Calculated properties

Within PBE, ZnO in F-43m, cubic (at p = 3 GPa) is found to have an electron effective mass m* of 0.13 m_e. As measured, ZnO (phase not stated) at ambient pressure has an electron mass of 0.27 m_e (4 K).
Within PBEsol, ordered Ga0.25Sc0.25Al0.5N in R-3m, rhombohedral is found to have an electron effective mass m* of 0.46 m_e.
ordered Sc0.5In0.5N in R-3m, rhombohedral was studied in r2SCAN+rVV10, where its electron effective mass m* equals 0.72 m_e.
cubic BAs (-1.5% (001) biaxial strain) was studied in PBEsol, where its electron effective mass m* equals 0.29 m_e.
Within LDA, delafossite CuGaO2 (uniaxial strain ε = +1.2% along [0001]) is found to have an electron effective mass m* of 0.45 m_e.
ceria (CeO2) in Fm-3m, cubic was studied in WC (remark: doubtful), where its electron effective mass m* equals 2.90 m_e.
Within PBE, dolomite (CaMgC2O6) is found to have an electron effective mass m* of 1.96 m_e.
Within PBEsol+D3, cristobalite-like BPO4 ((100) plane strained biaxially by +3%, remaining dimensions unchanged) is found to have an electron effective mass m* of 1.23 m_e.
Within r2SCAN, wurtzite AlP is found to have an electron effective mass m* of 0.32 m_e.
rock-salt CsF in Fm-3m, cubic was studied in LDA, where its electron effective mass m* equals 0.39 m_e.
AlAs was studied in r2SCAN, where its electron effective mass m* equals 0.31 m_e. As measured, it has an electron mass of 0.34 m_e (300 K, density-of-states, per valley).
ordered AlP0.5Sb0.5 in P-4m2, tetragonal (under uniaxial strain of +1.5% in the [001] direction, other dimensions fixed) was studied in PBE+D3 (remark: doubtful), where its electron effective mass m* equals 0.20 m_e.
Within mBJ, Li2O in Fm-3m, cubic (+1% (001) biaxial strain) is found to have an electron effective mass m* of 0.79 m_e.
Within PBEsol, CaCN2 in R-3m, rhombohedral (+1.6% (0001) biaxial strain) is found to have an electron effective mass m* of 0.61 m_e.
Within PBE, MgCN2 in R-3m, rhombohedral (+1.2% (0001) biaxial strain) is found to have an electron effective mass m* of 0.92 m_e.
ordered AlSb0.25As0.75 in P-43m, cubic was studied in LDA, where its electron effective mass m* equals 0.15 m_e.
rock-salt CaS (+1.5% (001) biaxial strain) was studied in PBE (remark: doubtful), where its electron effective mass m* equals 0.44 m_e.
Within LAK, AlN (+1% (0001) biaxial strain) is found to have an electron effective mass m* of 0.31 m_e.
CuAu-ordered GaAlAs2 in P-4m2 (+0.8% uniaxial strain along [001]) was studied in PBE (remark: doubtful), where its electron effective mass m* equals 0.08 m_e.
Within PBE, perovskite BaSnO3 (at p = 20 GPa) is found to have an electron effective mass m* of 0.22 m_e. Experiment gives BaSnO3 (cubic perovskite, Pm-3m) an electron mass of 0.19 m_e (film, 1.6e+19 carriers per cm³, n-type, at or below this carrier density).
InAlO3 in R3m, rhombohedral was studied in rev-vdW-DF2, where its electron effective mass m* equals 0.26 m_e.
Within PBE, K2Te in Fm-3m, cubic ((001) plane strained biaxially by +2%, remaining dimensions unchanged) is found to have an electron effective mass m* of 0.29 m_e.
Within PBEsol+D3(BJ), KO3Br in R3m, rhombohedral is found to have an electron effective mass m* of 0.56 m_e.
Within PBE, AlSb (remark: doubtful) is found to have an electron effective mass m* of 0.08 m_e. In the lab, it shows an electron mass of 0.3 m_e (optical).
Within PBE, MgCdHgS3 in P3m1, trigonal is found to have an electron effective mass m* of 0.11 m_e.
Na2Te in Fm-3m (-2.4% biaxial strain in the (001) plane, other dimensions held) was studied in PBEsol, where its electron effective mass m* equals 0.21 m_e.
Within PBEsol+SOC, rutile SnO2 in P42/mnm (-1.5% biaxial strain in the (001) plane) is found to have an electron effective mass m* of 0.18 m_e. As measured, unstrained SnO2 (P42/mnm) has an electron mass of 0.3 m_e (density-of-states).
hexagonal Li3P (+1% (11-20) biaxial strain) was studied in PBE, where its electron effective mass m* equals 0.30 m_e.
ZnSiN2 in P3m1 was studied in PBEsol, where its electron effective mass m* equals 0.23 m_e.
Within PBE, calcite (CaCO3) (at p = 5 GPa) is found to have an electron effective mass m* of 1.91 m_e.
Within LDA, rock-salt LiCl (+1.2% (001) biaxial strain) is found to have an electron effective mass m* of 0.46 m_e.
hexagonal diamond Si in P63/mmc, hexagonal (at p = 2 GPa) was studied in rSCAN, where its electron effective mass m* equals 0.27 m_e. Experimentally, Si (phase not stated) at ambient pressure has an electron mass of 0.19 m_e (light electrons (smaller of two masses)).